Simulation summary

crystal & space group & case & method & result \\
\hline
Ta5W2Mo2B2(130) surface & Cmmm, No. 65 & - & r²SCAN & work function Φ 4.03 eV \\
LiNbO2F2 & P2_1, No. 4 & - & r²SCANh & low-frequency dielectric constant 34.8 \\
MgGa2SnAs4 & I-4, No. 82 & - & an optimally tuned hybrid (PBE-based) & tuned short-range Fock exchange fraction α 25.9 %; Wannier function spread (tuning orbital) 3.58 Å² \\
Rh2Ir & Immm, No. 71 & - & r²SCAN, from the optical spectrum & intraband plasma frequency 8.52 eV \\
Pr2NiAs2 & P6_3/mmc, No. 194 & - & phonons alone in r²SCAN, at 300 K & electronic mean free path ℓ at room temperature calculated with r²SCAN 8.3 nm \\
Li2LaAlSe4(100) surface & I-42m, No. 121 & - & r²SCAN & surface energy 0.39 J/m^2 \\
Li2CuSn & F-43m & (221) surface & r²SCAN & surface energy 0.81 J/m^2 \\
CuCd2InSe4 & I-42m & - & r²SCAN+rVV10 & total magnetic moment per atom 0.00 μ_B/atom \\